DFT results

(111) intrinsic stacking fault in a random fcc Ag₀.₉₁₇Mg₀.₀₈₃ alloy, without segregation by r2SCAN meta-GGA (remark: rough) => expansion normal to the fault -0.03 Å
BN (P63mc), extrinsic stacking fault on (0001) by r2SCAN meta-GGA => expansion normal to the fault -0.056 Å, step in an electron's potential energy across the fault (going towards the cation face) -0.120 eV
niobium disilicide (NbSi₂) (P6₂22), (0001)-plane stacking fault, with a shift of 1/6[2-1-10] by r2SCAN meta-GGA (remark: rough) => expansion normal to the fault 0.10 Å
(111) intrinsic stacking fault in a random fcc Cu₀.₇₅Au₀.₂₅ alloy, without segregation by r2SCAN meta-GGA (remark: rough) => expansion normal to the fault 0.02 Å
cadmium selenide (CdSe) (P6₃mc), prismatic SF lying in the (112̄0) plane, with a shift of 1/2[1-101] by r2SCAN meta-GGA => expansion normal to the fault 0.316 Å
zirconium (Zr) (P6₃/mmc), I1 stacking fault on (0001) by r2SCAN meta-GGA (remark: rough) => expansion normal to the fault 0.03 Å
titanium (Ti) (P6₃/mmc), midpoint of the γ-line for 1/3[11̄00] displacement on (0001), in a short supercell by r2SCAN meta-GGA (remark: rough) => expansion normal to the fault 0.08 Å
midway position of the rigid shift by 1/6[112̄] across (111) in a random face-centred cubic Au₀.₉₁₇In₀.₀₈₃ alloy, without segregation by r2SCAN meta-GGA (remark: rough) => expansion normal to the fault 0.09 Å
intrinsic stacking fault on (111) in a random diamond-cubic Si0.917Ge0.083 alloy, without segregation by r2SCAN meta-GGA => expansion normal to the fault 0.04 Å
(111) intrinsic stacking fault in a random fcc Au₀.₇₅Pd₀.₂₅ alloy, without segregation by r2SCAN meta-GGA (remark: rough) => expansion normal to the fault 0.05 Å
silicon carbide (SiC) (P6₃mc), (0001) SF with the Zhdanov sequence (3,3), 4H polytype, Zhdanov numbers counted towards the Si face by r2SCAN meta-GGA => expansion normal to the fault -0.008 Å, step in an electron's potential energy across the fault (going towards the cation face) -0.127 eV
(110) generalized stacking fault at u = 0.5b (b = 1/2[11̄1]) in a bcc W₀.₅V₀.₅ random solid solution, without segregation by r2SCAN meta-GGA (remark: rough) => expansion normal to the fault 0.17 Å
the intrinsic stacking fault on (111) in a random fcc Al0.917Li0.083 alloy, without segregation by r2SCAN meta-GGA (remark: rough) => expansion normal to the fault 0.04 Å
midway position of the rigid shift by 1/6[112̄] across (111) in a random face-centred cubic Au₀.₉₁₇Pt₀.₀₈₃ alloy, without segregation by r2SCAN meta-GGA (remark: rough) => expansion normal to the fault 0.10 Å
ruthenium (Ru) (Fm3̄m), intrinsic SF on (111) by r2SCAN meta-GGA (remark: rough) => expansion normal to the fault -0.10 Å
carbon (C) (Fd3̄m), intrinsic SF on (111), under 2% tensile biaxial strain in the plane by r2SCAN meta-GGA => expansion normal to the fault 0.064 Å
indium arsenide (InAs) (F4̄3m), intrinsic SF on (111) by r2SCAN meta-GGA => expansion normal to the fault 0.014 Å, step in an electron's potential energy across the fault (going towards the cation face) 0.024 eV
lead telluride (PbTe) (Fm3̄m), coherent twin on (111) whose composition plane is a cation layer by r2SCAN meta-GGA => expansion normal to the fault 0.205 Å
the midpoint of the slip by 1/2[1-11] on (110) in a random bcc Mo0.833Re0.167 alloy, without segregation by r2SCAN meta-GGA (remark: rough) => expansion normal to the fault 0.16 Å
indium nitride (InN) (P6₃mc), I2 stacking fault on (0001), with 2×10²⁰ free electrons per cm³ by r2SCAN meta-GGA => expansion normal to the fault 0.038 Å
palladium (Pd) (Fm3̄m), (111) coherent twin boundary, under 3% compressive strain along the plane's normal, counting the work against that constant stress by r2SCAN meta-GGA (remark: rough) => expansion normal to the fault 0.02 Å
NbC (Fm-3m), coherent twin boundary through the cations on (111) by r2SCAN meta-GGA (remark: rough) => expansion normal to the fault 0.04 Å
FeAl (Pm-3m), antiphase boundary on (110), with a shift of 1/2[1-11] by r2SCAN meta-GGA (remark: rough) => expansion normal to the fault 0.12 Å
Pt (Fm-3m), intrinsic stacking fault on (111), under 3% tensile strain along the plane's normal, counting the work against that constant stress by r2SCAN meta-GGA (remark: rough) => expansion normal to the fault 0.10 Å
zinc sulfide (ZnS) (F4̄3m), (111) coherent twin boundary, a rotation twin, with 2×10²⁰ free electrons per cm³ by r2SCAN meta-GGA => expansion normal to the fault 0.01 Å
GaSb (F-43m), coherent twin boundary on (111), a rotation twin, with 2×10²⁰ free electrons per cm³ by r2SCAN meta-GGA => expansion normal to the fault 0.008 Å
cadmium telluride (CdTe) (F4̄3m), intrinsic SF on (111), with 10×10²⁰ free holes per cm³ by r2SCAN meta-GGA => expansion normal to the fault 0.024 Å
the midpoint of the slip by 1/6[11-2] on (111) in a random fcc Cu0.5Pd0.5 alloy, without segregation by r2SCAN meta-GGA (remark: rough) => expansion normal to the fault 0.06 Å
AlN (P63mc), I1 stacking fault on (0001), under 2% tensile biaxial strain in the plane by r2SCAN meta-GGA => expansion normal to the fault 0.055 Å, step in an electron's potential energy across the fault (going towards the cation face) -0.367 eV
(111) intrinsic stacking fault in a zinc-blende ZnSe₀.₅Te₀.₅ random alloy, without segregation by r2SCAN meta-GGA => expansion normal to the fault 0.028 Å
the intrinsic stacking fault on (111) in a random zinc-blende Cd0.5Mg0.5Te alloy, without segregation by r2SCAN meta-GGA => expansion normal to the fault 0.01 Å
silver (Ag) (Fm3̄m), (111) coherent twin boundary, under 2% compressive biaxial strain in the plane by r2SCAN meta-GGA (remark: rough) => expansion normal to the fault 0.01 Å